{"compound": "am-InGaZnO4", "system": "O atom (bonded to 1 In and 3 Zn; 3.68 Å from the defect) at interstitial H (charge -1; as a hydroxyl; nearest metals Ga at 2.3 Å, Ga at 2.5 Å, Zn at 2.8 Å, In at 2.9 Å and In at 3.0 Å)", "method": "DFT-r2SCAN", "remark": "not checked against measurements; a learned potential made the glass; it may ionize in a larger cell; metals trap two of the electrons, and in HSE06 such forms are almost never as stable as charge +1; includes a lasting rearrangement of the glass; without the cell's charged background, about 0.2 eV higher per unit of positive charge; with the core hole its sign may differ", "initial-state O 1s binding-energy shift (relative to its element's mean in the defect-free film) [eV]": -0.59, "initial-state O 1s binding-energy shift (relative to the same atom without the defect) [eV]": -0.09}
{"compound": "In-Ga-Zn oxide (amorphous, 2:1:1 metal atomic ratio)", "system": "O atom (bonded to 4 In; 3.17 Å from the defect) at interstitial H (charge +1; as a hydroxyl; nearest metals Zn at 2.4 Å, Ga at 2.5 Å, In at 2.6 Å, In at 2.7 Å and In at 2.7 Å)", "method": "DFT-r2SCAN", "remark": "not checked against measurements; a learned potential made the glass; without the cell's charged background, about 0.2 eV higher per unit of positive charge; with the core hole its sign may differ", "initial-state O 1s binding-energy shift (relative to its element's mean in the defect-free film) [eV]": 0.17, "initial-state O 1s binding-energy shift (relative to the same atom without the defect) [eV]": 0.03}
{"compound": "In-Ga-Zn oxide (amorphous, 2:2:1 metal atomic ratio)", "system": "O atom (bonded to 3 In and 1 Zn; 3.00 Å from the defect) at interstitial H (charge -1; as H on metal; nearest metals In at 1.9 Å, In at 2.0 Å, In at 2.8 Å, In at 3.1 Å and In at 3.4 Å)", "method": "DFT-r2SCAN", "remark": "not checked against measurements; a learned potential made the glass; usually not the lowest form at this charge; without the cell's charged background, about 0.2 eV higher per unit of positive charge; with the core hole its sign may differ", "initial-state O 1s binding-energy shift (relative to its element's mean in the defect-free film) [eV]": -0.33, "initial-state O 1s binding-energy shift (relative to the same atom without the defect) [eV]": -0.11}
{"compound": "In-Ga-Zn oxide (amorphous, 1:1:4 metal atomic ratio)", "system": "O atom (bonded to 4 Zn; 2.76 Å from the defect) at an O vacancy holding two H (charge 0; as two H on metals; the missing O was bonded to 2 Ga and 1 Zn; nearest metals Zn at 1.9 Å, Ga at 1.9 Å, Ga at 2.1 Å, Ga at 3.0 Å and Ga at 3.1 Å)", "method": "DFT-r2SCAN", "remark": "not checked against measurements; a learned potential made the glass; includes a lasting rearrangement of the glass; with the core hole its sign may differ", "initial-state O 1s binding-energy shift (relative to its element's mean in the defect-free film) [eV]": 0.20, "initial-state O 1s binding-energy shift (relative to the same atom without the defect) [eV]": 0.20}